Simulation summary

CaCo7B16O32 in C2
functional: r2SCAN+U
volume: 8.1 Å³ per atom

Bi(NS2)8(AsF6)7F6 in C2/m
functional: rev-vdW-DF2
volume: 16.1 Å³ per atom

CdInAlO4 in Imma
functional: r2SCAN
volume: 12.1 Å³ per atom

ZnMnSi2O6 in P21/c
functional: r2SCANh
volume: 10.9 Å³ per atom